1. HfZrO4 (space group Pc), neutral O vacancy (site 2 of 4), 24-atom cell, from the pure elements: GGA-PBE (remark: doubtful: it includes the strain energy of another functional's geometry) defect formation energy 6.05 eV
2. ordered Sc0.6Al0.2In0.2N (space group Cm): r²SCAN (remark: doubtful: it includes the strain energy of another functional's geometry) mixing energy relative to Sc3In2N5 and Sc3Al2N5 in the C2/m structure 26.97 meV atom⁻¹
3. MgSiO3 (space group C2/m), (001) surface, 16.7 Å film: r²SCAN ionization energy 6.29 eV
4. ordered BaI1.75Cl0.25 (space group Pm): r²SCAN isotropic aggregate VS 1.255 km s⁻¹, ΘD (elastic) 121.2 K